Computed values

DFT (r2SCAN) gives an O atom (neighbours Ga at 1.83 Å (which has 4 O), Zn at 1.93 Å (4 O), Zn at 1.96 Å (4 O); 2.37 Å from the defect) at interstitial H (charge 0; as H on metal; nearest metals Zn at 1.8 Å, Ga at 1.9 Å, Ga at 2.8 Å, Ga at 2.8 Å and Zn at 3.1 Å) in a-In–Ga–Zn–O with cation ratio In:Ga:Zn = 1:3:2 (remark: a learned potential made the glass; this form is never the stable one in HSE06) a ¹⁷O isotropic hyperfine coupling constant of -31.0 MHz, a smallest-magnitude principal component of the oxygen-17 hyperfine interaction of 5.0 MHz, a ¹⁷O hyperfine principal value (intermediate in magnitude) of 6.0 MHz and a largest-magnitude principal component of the oxygen-17 hyperfine interaction of -104 MHz.

LAK on r2SCAN geometries predicts that an O atom (neighbours Ga at 1.81 Å (which has 3 O), Zn at 1.95 Å (4 O), In at 2.05 Å (5 O); 3.09 Å from the defect) at an O vacancy (charge +1; the missing O was bonded to 1 In, 2 Ga and 1 Zn; nearest metals Ga at 1.8 Å, Zn at 2.1 Å, In at 2.3 Å, Ga at 2.3 Å and Ga at 3.4 Å) in non-crystalline InGaZnO$_4$ (remark: not checked against measurements; a learned potential made the glass; it may ionize in a larger cell; this form is never the stable one in HSE06) has a ¹⁷O isotropic hyperfine coupling constant of -57.7 MHz, a smallest-magnitude principal component of the oxygen-17 hyperfine interaction of -49.1 MHz, a ¹⁷O hyperfine principal value (intermediate in magnitude) of -49.4 MHz and a largest-magnitude principal component of the oxygen-17 hyperfine interaction of -74.4 MHz.

DFT (r2SCAN) gives an O atom (neighbours Ga at 1.87 Å (which has 3 O), Zn at 2.02 Å (4 O), Zn at 2.03 Å (4 O), In at 2.16 Å (5 O); 2.84 Å from the defect) at an O vacancy holding one H (charge 0; as H on metal; the missing O was bonded to 1 Ga and 2 Zn; nearest metals Ga at 1.8 Å, Zn at 1.9 Å, Zn at 2.1 Å, Zn at 3.2 Å and Zn at 3.2 Å) in a-In–Ga–Zn–O with cation ratio In:Ga:Zn = 1:1:4 (remark: not checked against measurements; a learned potential made the glass; this form is never the stable one in HSE06) a ¹⁷O isotropic hyperfine coupling constant of -40.3 MHz, a smallest-magnitude principal component of the oxygen-17 hyperfine interaction of -32.1 MHz, a ¹⁷O hyperfine principal value (intermediate in magnitude) of -32.3 MHz and a largest-magnitude principal component of the oxygen-17 hyperfine interaction of -56.6 MHz.

HSE06 on r2SCAN geometries gives an O atom (neighbours Zn at 1.92 Å (which has 4 O), Zn at 1.99 Å (4 O), Zn at 2.01 Å (4 O), In at 2.21 Å (5 O); 2.47 Å from the defect) at interstitial H (charge 0; as H on metal; nearest metals Zn at 1.7 Å, Zn at 1.8 Å, Zn at 2.9 Å, Zn at 3.2 Å and Zn at 3.2 Å) in amorphous In-Zn oxide (In:Zn = 1:5) (remark: a learned potential made the glass; this form is never the stable one in HSE06) a ¹⁷O isotropic hyperfine coupling constant of -30.0 MHz, a smallest-magnitude principal component of the oxygen-17 hyperfine interaction of -13.3 MHz, a ¹⁷O hyperfine principal value (intermediate in magnitude) of -13.5 MHz and a largest-magnitude principal component of the oxygen-17 hyperfine interaction of -63.3 MHz.

DFT (r2SCAN) gives an O atom (neighbours In at 2.03 Å (which has 4 O), In at 2.08 Å (4 O), In at 2.16 Å (6 O); 3.47 Å from the defect) at an O vacancy (charge +1; the missing O was bonded to 3 In and 1 Ga; nearest metals Ga at 1.7 Å, In at 2.2 Å, In at 2.5 Å, In at 2.9 Å and In at 3.4 Å) in amorphous In-Ga-Zn oxide (In:Ga:Zn = 3:1:1) (remark: not checked against measurements; a learned potential made the glass; this form is never the stable one in HSE06) a ¹⁷O isotropic hyperfine coupling constant of -52.3 MHz, a smallest-magnitude principal component of the oxygen-17 hyperfine interaction of -40.3 MHz, a ¹⁷O hyperfine principal value (intermediate in magnitude) of -40.6 MHz and a largest-magnitude principal component of the oxygen-17 hyperfine interaction of -76.2 MHz.

HSE06 on r2SCAN geometries gives an O atom (neighbours Ga at 1.85 Å (which has 3 O), Zn at 1.96 Å (4 O), Zn at 2.02 Å (4 O); 2.94 Å from the defect) at an O vacancy (charge +1; the missing O was bonded to 1 Ga and 2 Zn; nearest metals Ga at 1.7 Å, Zn at 1.9 Å, Zn at 2.3 Å, Zn at 3.3 Å and Zn at 3.6 Å) in amorphous Ga-Zn-O with Ga:Zn = 1:5 (remark: not checked against measurements; a learned potential made the glass; the structure isn't a minimum in HSE06; this form is never the stable one in HSE06) a ¹⁷O isotropic hyperfine coupling constant of -36.8 MHz, a smallest-magnitude principal component of the oxygen-17 hyperfine interaction of -26.3 MHz, a ¹⁷O hyperfine principal value (intermediate in magnitude) of -26.9 MHz and a largest-magnitude principal component of the oxygen-17 hyperfine interaction of -57.3 MHz.

HSE06 on r2SCAN geometries gives an O atom (neighbours Zn at 1.90 Å (which has 4 O), Zn at 1.94 Å (4 O), In at 2.08 Å (4 O); 3.11 Å from the defect) at an O vacancy (charge +1; the missing O was bonded to 3 In; nearest metals In at 2.1 Å, In at 2.2 Å, In at 2.6 Å, In at 3.3 Å and Zn at 3.5 Å) in amorphous In-Ga-Zn oxide (In:Ga:Zn = 2:1:2) (remark: not checked against measurements; a learned potential made the glass; this form is never the stable one in HSE06) a ¹⁷O isotropic hyperfine coupling constant of -49.7 MHz, a smallest-magnitude principal component of the oxygen-17 hyperfine interaction of -39.9 MHz, a ¹⁷O hyperfine principal value (intermediate in magnitude) of -40.1 MHz and a largest-magnitude principal component of the oxygen-17 hyperfine interaction of -69.0 MHz.

HSE06 on r2SCAN geometries predicts that an O atom (neighbours Ga at 1.84 Å (which has 5 O), Zn at 1.89 Å (4 O), Zn at 1.90 Å (3 O); 2.58 Å from the defect) at an O vacancy holding two H (charge +1; as two H on metals; the missing O was bonded to 2 Ga and 2 Zn; nearest metals Ga at 2.0 Å, Zn at 2.0 Å, Zn at 2.3 Å, Ga at 2.4 Å and Ga at 3.3 Å) in amorphous Ga-Zn-O with Ga:Zn = 5:1 (remark: a learned potential made the glass; this form is never the stable one in HSE06) has a ¹⁷O isotropic hyperfine coupling constant of -22.4 MHz, a smallest-magnitude principal component of the oxygen-17 hyperfine interaction of -7.5 MHz, a ¹⁷O hyperfine principal value (intermediate in magnitude) of -8.0 MHz and a largest-magnitude principal component of the oxygen-17 hyperfine interaction of -51.6 MHz.